Simulation summary

Wadsley–Roth Nb₉O₂₅P [I4̄]; r²SCAN; largest electrons' part of the Pockels coefficient 0.16 pm/V
CaZnSnF6 [P312]; r²SCAN; largest electrons' part of the Pockels coefficient 0.17 pm/V